{"compound": "AgCuZnGeTe4", "space_group": "I-4, no. 82", "system": "(123)-oriented surface", "method": "r²SCAN+rVV10", "surface energy [J/m2]": 0.52}
{"compound": "Ca3AlN3", "space_group": "P21/c", "system": "(011) surface", "method": "r2SCAN", "surface energy [J/m2]": 1.23}
{"compound": "BeCdSi2P4", "space_group": "I-4", "system": "(103) surface", "method": "r2SCAN", "remark": "may be polar", "surface energy [J/m2]": 0.99}
{"compound": "ScPt2B", "space_group": "P6222, no. 180", "system": "(20-21)-oriented surface", "method": "r2SCAN", "surface energy [J/m2]": 1.92}
{"compound": "Ni2TiTe3", "space_group": "P21/m, no. 11", "system": "(10-1)-oriented surface", "method": "r²SCAN+rVV10", "surface energy [J/m2]": 0.21}
{"compound": "BiSb3Se6", "space_group": "P21/m", "system": "(10-2) surface", "method": "r²SCAN+rVV10", "surface energy [J/m2]": 0.26}
{"compound": "YRh2Si2", "space_group": "I4/mmm", "system": "(103) surface", "method": "r2SCAN", "surface energy [J/m2]": 1.73}
{"compound": "SrCu2O2", "space_group": "I41/amd", "system": "(103) surface", "method": "r2SCAN", "surface energy [J/m2]": 0.90}